First-principles data

LaSeO3F [P21/m], (010) surface, 14.7 Å film by HSE12s (remark: doubtful: the cells may differ in a second way, such as a distortion that only some of them made, so their differences needn't come from the stated change) -> calculated band gap 5.79 eV
Ta2Mo5 [R-3m], (0001) surface, 19.3 Å film by HSEsol+SOC -> N(E) within ~0.2 eV of E_F 0.435 states/eV per atom
Co2PtCu5 [Cmmm], Zn substituting for Co (next to 2 Co and 10 Cu), 1 in 8 by DFT-HSE06 (remark: doubtful) -> ΔE_sub 0.00 eV
Ga3Al5P5As3 [Cm] by SevenNet-0+D3(BJ) (machine-learned potential) -> formation energy from the elements -0.48 eV atom⁻¹